LuS3 (space group Cmcm)
functional: r²SCAN+rVV10
solar absorptance of a flat surface: 35 %
negative of the ratio of the real to the imaginary part of the permittivity at 633 nm: 3.68
reflectance at 633 nm: 68 %

KNbO2F2 (space group P21/m), gap: HSE06, wavelength: 589, thickness: 500
functional: an independent-particle absorption spectrum (r²SCAN+rVV10, shifted to HSE06's gap)
theoretical optical absorption edge minus bandgap: 0.24 eV
spread in the absorption edge across light polarizations: 0.51 eV
α(589 nm): 0.00 per μm
maximum theoretical power conversion efficiency (PCE) of a solar absorber layer 500 nm thick: 0.0 %
RI at 589 nm: 1.73
double refraction for 589 nm light: 0.206

BaP2 (space group P21/c)
functional: r²SCAN+rVV10 with independent particles and HSE06's gap, where absorption reaches 1 per μm
remark: 0.38 eV above the gap
absorption onset (α = 1 μm⁻¹): 1.51 eV

strontium stannate (space group Imma), temperature: 300
functional: PET-OMAD, anharmonic (SCPH) (on a structure that the potential relaxed and DFT didn't)
static frequency of the softest supercell mode at 300 K from SCPH with an MLIP: -39 cm⁻¹
static ω of the softest cell-doubling phonon (T = 300 K, SCPH, ML potential): -39 cm⁻¹
SCPH anharmonicity score at 300 K computed with a machine-learned interatomic potential: 0.25

RbAuSe (space group Cmcm)
functional: r²SCAN+rVV10
E_form: -0.82 eV atom⁻¹

LuSi (space group Cmcm)
functional: DFT-PBEsol
resistivity anisotropy ρ_max/ρ_min: 5.43
lowest principal resistivity ρ_min at 300 K (phonon scattering only): 9.22 uOhm cm
line resistivity at 8 nm linewidth and 300 K (square cross-section): 14.1 uOhm cm
Drude scattering time τ at 300 K: 15.1 fs
Drude plasma frequency ωp from PBEsol: 4.18 eV
ρph(77 K) from Ziman's resistivity formula: 2.54 uOhm cm

RbNaSiO3 (space group Cmce)
functional: DFT-r2SCAN
E_form: -2.46 eV atom⁻¹

LiPrBr2 (space group P63/mmc)
functional: DFT-PBEsol
PBEsol (∂P/∂T)_V at 300 K: 3.46 MPa/K
adiabatic temperature rise per unit pressure at 300 K (PBEsol): 15.1 K/GPa

BaIrN (space group P4/mmm)
functional: PBE+D3
E_form: -0.56 eV atom⁻¹

Na3PO3S (space group R3c)
functional: r²SCAN+rVV10
theoretical bandgap energy: 4.74 eV

PrNi2Ge2 (space group I4/mmm)
functional: DFT-r2SCAN
remark: 4f moments left out
magnetization M: 0.00 μB/atom

yttrium oxyselenide (space group P-3m1)
functional: HSE06+D3
theoretical bandgap energy: 3.19 eV

SrCaPb (space group Pnma)
functional: r²SCAN+rVV10
theoretical bandgap energy: 0.55 eV

ThPb3 (space group Pm-3m)
functional: DFT-r2SCAN
Allen–Dynes logarithmic average frequency: 6.1 meV
intrinsic London penetration depth calculated with r²SCAN: 42 nm
clean-limit coherence length (r2SCAN): 128 nm
relative spread of the superconducting gap Δk across the Fermi surface in r2SCAN: 17 %
electron–phonon coupling constant times mean square phonon energy in r2SCAN: 51 meV²

La2MgO4 (space group Cmce)
functional: r²SCAN+rVV10
magnetization M: 0.00 μB/atom

Tl3PO3S (space group R-3)
functional: G0W0 from r²SCAN (with r²SCAN's spin-orbit coupling added)
theoretical spin-orbit-corrected G0W0 minimum direct gap: 3.35 eV
theoretical difference between the direct and fundamental band gaps (G0W0+SOC): 0.44 eV